Simulation summary

Mg2SiO4 [P-3m1, No. 164], under biaxial strain of +3% in the (10-10) plane; PET-OMat-S+D3(BJ) (machine-learned potential); energy relative to the unstrained cell: 15.14 meV/atom; mean in-plane stress, positive in tension: 7.469 GPa
Ge3SiO8 [R-3, No. 148], under biaxial strain of -1% in the (10-10) plane; HSE06@PBE; calculated band gap: 3.67 eV